Within HSE06 with spin-orbit coupling, defect chalcopyrite Ga₂MgSe₄ is found to have a HSE06 spin splitting at the conduction band minimum of 0.000 meV, a linear spin-splitting coefficient at the conduction band minimum (HSE06) of 0.03 eV Å, a Rashba-like share of the spin pattern at the bottom of the conduction band (HSE06 hybrid functional) of 0.00 %, a valley splitting energy at the top of the valence band with the HSE06 hybrid functional of 0.000 meV and an Eg^dir − Eg (HSE06+SOC) of 0.00 eV.
Ti₃Zr₅Pb₈O₂₄ in Pm was studied in HSE06 with spin-orbit coupling, where its HSE06 spin splitting at the conduction band minimum equals 1 meV, its linear spin-splitting coefficient at the conduction band minimum (HSE06) equals 0.12 eV Å, its Rashba-like share of the spin pattern at the bottom of the conduction band (HSE06 hybrid functional) equals 84 %, its uniaxial spin fraction at the CB edge (HSE06) equals 65 %, its HSE06 overall share of conduction-band-edge spins along a single axis equals 62 % and its valley splitting energy at the top of the valence band with the HSE06 hybrid functional equals 0.000 meV.